First-principles data

Formula, Space group, Case, Theory, Remark, Result
"one Mn atom on free-standing pristine monolayer 1H-WSe2, at 4% biaxial tension", -, -, HSE06+rVV10 on r2SCAN+rVV10 geometries, the same calculation in r2SCAN+rVV10 missed its lab check, "E_ads at the most favorable site, referenced to the isolated atom, positive for binding 0.72 eV; energy of the transition state for crossing the sheet, with the free atom as zero 0.20 eV"
cubic Rh, "Fm-3m, #225", "C_i-H_i defect pair, 108-site cell, d(C–H) = 3.98 Å, 1 host neighbor in common, CN(C–Rh) = 6, CN(H–Rh) = 6", RPBE on rescaled r2SCAN geometries, not checked against measurements, pair binding energy (positive when binding is favorable) -0.039 eV
Cs adatom on a free-standing 1T-HfS2 monolayer containing a single top-layer S vacancy, -, -, r2SCAN+rVV10, this method missed its lab check, "E_ads at the most favorable site, referenced to the isolated atom, positive for binding 2.89 eV; most favorable site energy measured from bulk cesium -2.12 eV; energy at the most stable site relative to an adatom on the pristine sheet 0.11 eV"
cubic Mo, "Im-3m, #229", "substitutional-interstitial Cu-B pair (Cu on the Mo site), 108 atoms in the defect-free supercell", RPBE on rescaled r2SCAN geometries, "not checked against measurements; the interaction reaches far, so further shells and periodic images may matter", binding energy Eb in the most energetically favorable arrangement identified (positive values indicate attraction) 0.858 eV
Cu, Fm-3m, "Ir-C pair (Ir on Cu's site and interstitial C), 108-site supercell", PBEsol on rescaled r2SCAN geometries, not checked against measurements, binding energy Eb in the most energetically favorable arrangement identified (positive values indicate attraction) 0.496 eV
orthorhombic NiSi, "Pnma, #62", "F-O pair (F off-centre on a vacant Si site and O off-centre on a vacant Ni site), MnP type structure, 96-site supercell, 4.47 Å apart, on lattice sites 4.04 Å apart, sharing no host neighbours, F beside 3 Ni, O beside 3 Si", RPBE on rescaled r2SCAN geometries, "not checked against measurements; may include binding to the vacancies beside the guests; the interaction reaches far, so further shells and periodic images may matter", pair binding energy (positive when binding is favorable) -0.096 eV
cubic NiAl, "Pm-3m, #221", "F-O pair (both atoms off-center substitutionals on Ni sites), CsCl structure type, 108-site cell, pair separation 4.70 Å (site separation 2.86 Å), no common host neighbour, F with 2 Al neighbours, O with 4 Al and 1 Ni neighbours", PBEsol on rescaled r2SCAN geometries, "not checked against measurements; may include binding to the vacancies beside the guests; the interaction reaches far, so further shells and periodic images may matter", pair binding energy (positive when binding is favorable) -0.345 eV
single Re atom on freestanding h-BN monolayer with a 21.8° tilt grain boundary of pentagon-heptagon (5-7) pairs containing N-N bonds, -, -, RPBE on r2SCAN+rVV10 geometries, the same calculation in r2SCAN+rVV10 missed its lab check, "E_ads at the most favorable site, referenced to the isolated atom, positive for binding 1.91 eV; energy at the most stable site relative to an adatom on the pristine sheet -2.08 eV"
cubic Co, "Fm-3m, #225", "pair of carbon interstitials, 108-site cell, pair separation 2.68 Å, 2 common host neighbours, 6 Co neighbours for each C", r2SCAN, not checked against measurements; r2SCAN overstates cobalt's moment, pair binding energy (positive when binding is favorable) 0.137 eV
Ru, P63/mmc, "Cu-N pair (Cu on Ru's site and interstitial N), 96-site supercell, 3.32 Å apart, sharing 3 host neighbours, N beside 6 Ru", RPBE on rescaled r2SCAN geometries, not checked against measurements, pair binding energy (positive when binding is favorable) 0.180 eV
one H atom on free-standing graphene with a divacancy whose 4 rim atoms are replaced by N and O in turn, -, -, r2SCAN+rVV10, barely checked against measurements, "adsorption energy E_ads at the most favourable site (referenced to the free atom, positive means bound) 3.19 eV; relative energy at the most stable site, ½ H2 reference -0.86 eV; energy relative to an adatom on the pristine sheet, at its deepest site -2.34 eV"
"single Ga atom on free-standing ML 1H-WS2 with an in-plane S divacancy, both vacancies in the top face at adjacent sites", -, -, rev-vdW-DF2 on r2SCAN+rVV10 geometries, the same calculation in r2SCAN+rVV10 missed its lab check, "E_ads at the most favorable site, referenced to the isolated atom, positive for binding 2.21 eV; energy of the transition state for crossing the sheet, with the free atom as zero 1.95 eV; energy at the most stable site relative to an adatom on the pristine sheet -1.32 eV; ΔETS for passing through the sheet (ref. adatom on pristine sheet) 2.83 eV"
"Cr adatom on freestanding 1H-MoS2 (monolayer, ε = 6% biaxial tension) with one S vacancy on each side, nearest to each other", -, -, r2SCAN+rVV10, this method missed its lab check, "E_ads at the most favorable site, referenced to the isolated atom, positive for binding 3.57 eV; energy of the transition state for crossing the sheet, with the free atom as zero -2.62 eV; most favorable site energy measured from bulk chromium 0.18 eV; transition-state energy for passing through the sheet, relative to bulk Cr 1.13 eV; energy at the most stable site relative to an adatom on the pristine sheet -1.37 eV; ΔETS for passing through the sheet (ref. adatom on pristine sheet) -0.42 eV"
cubic Nb, "Im-3m, #229", "H_i-O_i defect pair, 108-site cell, d(H–O) = 3.27 Å, 1 host neighbor in common, CN(H–Nb) = 4, CN(O–Nb) = 6", r2SCAN, not checked against measurements, pair binding energy (positive when binding is favorable) -0.150 eV
one C atom on free-standing graphene with a divacancy rebuilt as three pentagons and three heptagons, -, -, r2SCAN+rVV10, barely checked against measurements, "adsorption energy E_ads at the most favourable site (referenced to the free atom, positive means bound) 4.45 eV; energy relative to an adatom on the pristine sheet, at its deepest site -3.45 eV"
one Y atom on free-standing pristine monolayer InSe, -, -, RPBE on r2SCAN+rVV10 geometries, the same calculation in r2SCAN+rVV10 missed its lab check; a lower state that displaces an atom of the sheet isn't counted, "E_ads at the most favorable site, referenced to the isolated atom, positive for binding 3.03 eV"
single Al adatom on free-standing pristine monolayer 1H-WSe2 under 6% biaxial tensile strain, -, -, RPBE on r2SCAN+rVV10 geometries, "the same calculation in r2SCAN+rVV10 missed its lab check; at its deepest site the atom has taken the place of one W, which it pushed off", "E_ads at the most favorable site, referenced to the isolated atom, positive for binding 1.63 eV"
Mg (single atom) / free-standing pristine 1L GaSe, -, -, HSE06+rVV10 on r2SCAN+rVV10 geometries, the same calculation in r2SCAN+rVV10 missed its lab check; a lower state that displaces an atom of the sheet isn't counted, "E_ads at the most favorable site, referenced to the isolated atom, positive for binding 0.20 eV"
Ir, Fm-3m, "F-O pair (F off-centre on a vacant Ir site and O off-centre on a vacant Ir site), 108-site supercell, 2.36 Å apart, on lattice sites 2.72 Å apart, sharing no host neighbours, F beside 3 Ir, O beside 2 Ir", RPBE on rescaled r2SCAN geometries, "the same calculation in r2SCAN missed its lab check on indium's pairs in Cu and Ag; may include binding to the vacancies beside the guests; the interaction reaches far, so further shells and periodic images may matter", pair binding energy (positive when binding is favorable) 0.613 eV
single Sn atom on freestanding pristine monolayer PtSe2 in the 1T phase, -, -, r2SCAN+rVV10, "this method missed its lab check; may not be converged; at its deepest site the atom has taken the place of one Pt, which it pushed off", "E_ads at the most favorable site, referenced to the isolated atom, positive for binding 2.32 eV; most favorable site energy measured from bulk tin 1.07 eV"
atomic boron (one atom) on free-standing pristine ML 1H-MoS2, -, -, HSE06-D3(BJ) on r2SCAN+rVV10 geometries, barely checked against measurements, "adsorption energy E_ads at the most favourable site (referenced to the free atom, positive means bound) 2.95 eV"
tetragonal CuAl2, "I4/mcm, #140", "substitutional-interstitial Ru-O pair (Ru on the Cu site), θ structure, 96-site cell, d = 5.71 Å, no host atom neighbouring both, O with 4 Al neighbours", RPBE on rescaled r2SCAN geometries, not checked against measurements; may not be converged with the k-mesh, pair binding energy (positive when binding is favorable) 0.015 eV
"single Mg atom on free-standing ML 1H-WSe2 with an in-plane Se divacancy, both vacancies in the top face at adjacent sites", -, -, HSE06+rVV10 on r2SCAN+rVV10 geometries, the same calculation in r2SCAN+rVV10 missed its lab check, "E_ads at the most favorable site, referenced to the isolated atom, positive for binding 1.71 eV; energy of the transition state for crossing the sheet, with the free atom as zero 2.05 eV; energy at the most stable site relative to an adatom on the pristine sheet -1.41 eV; ΔETS for passing through the sheet (ref. adatom on pristine sheet) 2.35 eV"
"one O atom on free-standing monolayer 1H-MoS2 lacking two S atoms, one from each face and as near each other as possible", -, -, HSE06-D3(BJ) on r2SCAN+rVV10 geometries, barely checked against measurements, "adsorption energy E_ads at the most favourable site (referenced to the free atom, positive means bound) 6.88 eV; relative energy at the most stable site, ½ O2 reference -4.20 eV; energy relative to an adatom on the pristine sheet, at its deepest site -3.67 eV"
cubic RuAl, "Pm-3m, #221", "substitutional-interstitial Ti-H pair (Ti on the Al site), CsCl structure type, 108-site supercell model, r = 1.90 Å, 2 common host neighbors, H next to 2 Ru and 1 Al", PBEsol on rescaled r2SCAN geometries, not checked against measurements, pair binding energy (positive when binding is favorable) 0.145 eV
isolated B atom on free-standing 1L h-BN with a hexagonal six-atom pore whose 6 rim atoms are each bonded to one H, -, -, HSE06-D3(BJ) on r2SCAN+rVV10 geometries, barely checked against measurements; a lower state that displaces an atom of the sheet isn't counted, "adsorption energy E_ads at the most favourable site (referenced to the free atom, positive means bound) 1.10 eV; energy relative to an adatom on the pristine sheet, at its deepest site -0.51 eV"
Al, Fm-3m, "Ta-O pair (Ta on Al's site and interstitial O), 108-site supercell, 3.49 Å apart, sharing 2 host neighbours, O beside 4 Al", PBEsol on rescaled r2SCAN geometries, "not checked against measurements; the interaction reaches far, so further shells and periodic images may matter; may not be converged with the k-mesh", pair binding energy (positive when binding is favorable) -0.031 eV
Zr adatom on free-standing O-doped 1H-MoSe2 monolayer (one upper-face Se replaced by O), -, -, rev-vdW-DF2 on r2SCAN+rVV10 geometries, the same calculation in r2SCAN+rVV10 missed its lab check; a lower state that displaces an atom of the sheet isn't counted, "E_ads at the most favorable site, referenced to the isolated atom, positive for binding 4.45 eV; energy at the most stable site relative to an adatom on the pristine sheet -1.87 eV"
Sr adatom on a free-standing 1T-TiS2 monolayer containing a single top-layer S vacancy, -, -, HSE06+rVV10 on r2SCAN+rVV10 geometries, the same calculation in r2SCAN+rVV10 missed its lab check, "E_ads at the most favorable site, referenced to the isolated atom, positive for binding 4.40 eV; energy of the transition state for crossing the sheet, with the free atom as zero -1.37 eV; energy at the most stable site relative to an adatom on the pristine sheet 0.02 eV; ΔETS for passing through the sheet (ref. adatom on pristine sheet) 3.05 eV"
"single Y atom on unsupported graphene with a six-carbon hole (one ring) functionalized with F, one per rim atom on all 6 rim atoms", -, -, rev-vdW-DF2 on r2SCAN+rVV10 geometries, the same calculation in r2SCAN+rVV10 missed its lab check; a lower state that displaces an atom of the sheet isn't counted, "E_ads at the most favorable site, referenced to the isolated atom, positive for binding 2.27 eV; energy at the most stable site relative to an adatom on the pristine sheet -0.57 eV"
"single Cs atom on S-deficient freestanding monolayer 1T-ZrS2, with a closest pair of S atoms removed from the top and bottom surfaces", -, -, HSE06+rVV10 on r2SCAN+rVV10 geometries, the same calculation in r2SCAN+rVV10 missed its lab check; the empty opening is metastable, "E_ads at the most favorable site, referenced to the isolated atom, positive for binding 2.72 eV; energy of the transition state for crossing the sheet, with the free atom as zero -0.22 eV; energy at the most stable site relative to an adatom on the pristine sheet 0.35 eV; ΔETS for passing through the sheet (ref. adatom on pristine sheet) 2.85 eV"
"single Pb atom on Se-deficient freestanding monolayer 1T-HfSe2, with a closest pair of Se atoms removed from the top and bottom surfaces", -, -, rev-vdW-DF2 on r2SCAN+rVV10 geometries, the same calculation in r2SCAN+rVV10 missed its lab check; the empty opening is metastable, "E_ads at the most favorable site, referenced to the isolated atom, positive for binding 2.92 eV; energy at the most stable site relative to an adatom on the pristine sheet -0.74 eV"